D022 TaNi3, at the r2SCAN equilibrium geometry by LAK + Boltzmann transport with a constant mean free path (remark: the same calculation in r2SCAN missed its lab check) -> initial slope dρ_H/dB of the ordinary Hall resistivity for B ∥ a at 295 K (negative if electron-like) 1.83 ×10⁻¹⁰ m³/C, low-field ordinary Hall coefficient RH at 295 K for B ∥ c -0.013 ×10⁻¹⁰ m³/C, orientationally averaged weak-field ordinary Hall coefficient at 295 K 1.22 ×10⁻¹⁰ m³/C
orthorhombic Sc3OsC4 (#71), structure optimized with r2SCAN, axes chosen so that c > b > a by PBEsol + Boltzmann transport with a constant relaxation time (remark: the same calculation in r2SCAN missed its lab check on Hall coefficients for a constant mean free path; the mean Hall coefficient's sign depends on the scattering that is assumed; so anisotropic that a polycrystal's value can lie far from the mean) -> initial slope dρ_H/dB of the ordinary Hall resistivity for B ∥ a at 295 K (negative if electron-like) -0.037 ×10⁻¹⁰ m³/C, ordinary RH (B ∥ b, B → 0, 295 K) 1.08 ×10⁻¹⁰ m³/C, low-field ordinary Hall coefficient RH at 295 K for B ∥ c 0.081 ×10⁻¹⁰ m³/C, orientationally averaged weak-field ordinary Hall coefficient at 295 K 0.376 ×10⁻¹⁰ m³/C
La4C2Br5 (Immm), r2SCAN structure, axes a < b < c by r2SCAN+SOC + Boltzmann transport with a constant mean free path (remark: the same calculation in r2SCAN missed its lab check; without dispersion, so weakly bound layers or chains may lie too far apart; a component's sign depends on the scattering that is assumed; may not be converged; so anisotropic that a polycrystal's value can lie far from the mean; numerically unsure, as it hardly conducts in one direction) -> initial slope dρ_H/dB of the ordinary Hall resistivity for B ∥ a at 295 K (negative if electron-like) 35.5 ×10⁻¹⁰ m³/C, ordinary RH (B ∥ b, B → 0, 295 K) -29.1 ×10⁻¹⁰ m³/C, low-field ordinary Hall coefficient RH at 295 K for B ∥ c -15.5 ×10⁻¹⁰ m³/C, orientationally averaged weak-field ordinary Hall coefficient at 295 K -3.05 ×10⁻¹⁰ m³/C
cubic ScRh3C (#221), at the r2SCAN equilibrium geometry by r2SCAN + Boltzmann transport with a constant mean free path (remark: this method missed its lab check; its Fermi surface is small, so slight doping could change this greatly; the bands' parts of the mean Hall coefficient nearly cancel, so unequal scattering could change even its sign) -> ordinary low-field Hall coefficient RH at 295 K (negative for electrons) 6.73 ×10⁻¹⁰ m³/C
YCoC2 (Amm2), r2SCAN structure, axes a < b < c by r2SCAN+SOC + Boltzmann transport with a constant mean free path (remark: the same calculation in r2SCAN missed its lab check; the mean Hall coefficient's sign depends on the scattering that is assumed) -> initial slope dρ_H/dB of the ordinary Hall resistivity for B ∥ a at 295 K (negative if electron-like) 7.48 ×10⁻¹⁰ m³/C, ordinary RH (B ∥ b, B → 0, 295 K) 1.09 ×10⁻¹⁰ m³/C, low-field ordinary Hall coefficient RH at 295 K for B ∥ c -10.7 ×10⁻¹⁰ m³/C, orientationally averaged weak-field ordinary Hall coefficient at 295 K -0.725 ×10⁻¹⁰ m³/C
tetragonal LaNi2Ge2 (#139), at the r2SCAN equilibrium geometry by PBEsol + Boltzmann transport with a constant relaxation time (remark: the same calculation in r2SCAN missed its lab check on Hall coefficients for a constant mean free path) -> initial slope dρ_H/dB of the ordinary Hall resistivity for B ∥ a at 295 K (negative if electron-like) 2.21 ×10⁻¹⁰ m³/C, low-field ordinary Hall coefficient RH at 295 K for B ∥ c -1.28 ×10⁻¹⁰ m³/C, orientationally averaged weak-field ordinary Hall coefficient at 295 K 1.05 ×10⁻¹⁰ m³/C
B2 ScRh, at the r2SCAN equilibrium geometry by HSE06 + Boltzmann transport with a constant mean free path (remark: the same calculation in r2SCAN missed its lab check) -> ordinary low-field Hall coefficient RH at 295 K (negative for electrons) 1.96 ×10⁻¹⁰ m³/C
shandite-type Ni3Sn2S2 (R-3m), r2SCAN structure by r2SCAN + Boltzmann transport with a constant mean free path (remark: this method missed its lab check; the bands' parts of the mean Hall coefficient nearly cancel, so unequal scattering could change even its sign) -> initial slope dρ_H/dB of the ordinary Hall resistivity for B ∥ a at 295 K (negative if electron-like) -1.75 ×10⁻¹⁰ m³/C, low-field ordinary Hall coefficient RH at 295 K for B ∥ c -3.76 ×10⁻¹⁰ m³/C, orientationally averaged weak-field ordinary Hall coefficient at 295 K -2.42 ×10⁻¹⁰ m³/C